{"formula": "Pt2Mo-type MoNi₂", "sg": "Immm", "xc": "PBEsol", "ΔEf [eV per atom]": -0.1}
{"formula": "B2 PdAl", "sg": "Pm-3m", "xc": "PBEsol", "ΔEf [eV per atom]": -0.9, "lab value": "PdAl (phase not stated): formation enthalpy -180 kJ/mol, or -0.95 eV/atom"}
{"formula": "clinopyroxene CaNiGe₂O₆", "xc": "r2SCAN+U", "ΔEf [eV per atom]": -2.2}
{"formula": "Pd₆Ag₅Sn", "sg": "Pmmm", "xc": "r²SCAN", "ΔEf [eV per atom]": -0.2}